| crystal | case | theory | remark | transition level above valence band of amorphous HfO2 (+4/+3) [eV] |
|---|---|---|---|---|
| V_O–2H complex near the interface of a-HfO2 on a-SiO2 | a-HfO2 side of interface 1, d = 2.0 Å | TASK | one site in one model; a metastable level in HSE06; the passivant doesn't stay bonded at the defect; the defect moves or rebonds away from this site; an unsure charge correction; the same calculation in HSE06 missed its lab check | 4.09 |